Simulation summary

Crystal, System, Functional, Remark, Result
gaseous Ir(OH)2, name: dihydroxoiridium, ωB97X-D3(BJ), a ground state's spin is unsure, energy of zero-point vibrations 0.703 eV; lowest harmonic wavenumber ν̃_min 38 cm^-1; harmonic wavenumber of the highest-frequency mode 3868 cm^-1
gaseous WCl5(NH2), name: amidopentachlorotungsten, ωB97X-D3(BJ), -, energy of zero-point vibrations 0.922 eV
gaseous SiH2F⁻, "singlet, anion of: fluorosilyl radical", ωB97X-D3(BJ), -, energy of zero-point vibrations 0.430 eV
gaseous GeHCl⁻, "doublet, anion of: chlorogermylene", ωB97X-D3(BJ), -, energy of zero-point vibrations 0.171 eV
gaseous GaH3(OH2), name: aquatrihydridogallium, ωB97X-D3(BJ), -, energy of zero-point vibrations 1.228 eV; lowest harmonic wavenumber ν̃_min 93 cm^-1; harmonic wavenumber of the highest-frequency mode 3919 cm^-1
gaseous GeH2Br2, name: dibromogermane, ωB97X-D3(BJ), -, energy of zero-point vibrations 0.497 eV; lowest harmonic wavenumber ν̃_min 101 cm^-1; harmonic wavenumber of the highest-frequency mode 2238 cm^-1
gaseous [(GaH3)2]⁻, "doublet, rearranged, anion of: gallium trihydride dimer", ωB97X-D3(BJ), -, energy of zero-point vibrations 1.042 eV; lowest harmonic wavenumber ν̃_min 122 cm^-1; harmonic wavenumber of the highest-frequency mode 1870 cm^-1
gaseous MoCl3Br⁺, "doublet, cation of: bromotrichloromolybdenum", ωB97X-D3(BJ), -, energy of zero-point vibrations 0.144 eV; harmonic wavenumber of the highest-frequency mode 526 cm^-1
gaseous Mo(EtCp)(NO)⁺, "doublet, cation of: (ethylcyclopentadienyl)(nitrosyl)molybdenum", ωB97X-D3(BJ), -, energy of zero-point vibrations 4.104 eV
gaseous Si(NEtMe)(OMe)2⁺, "singlet, cation of: (ethylmethylamido)dimethoxosilicon", ωB97X-D3(BJ), -, energy of zero-point vibrations 5.445 eV
gaseous BH(NEtMe)⁻, "singlet, anion of: (ethylmethylamido)hydridoboron", ωB97X-D3(BJ), the ion is at best metastable, energy of zero-point vibrations 3.279 eV
gaseous HfCl3(NHMe)⁻, "doublet, anion of: trichloro(methylamido)hafnium", ωB97X-D3(BJ), -, energy of zero-point vibrations 1.533 eV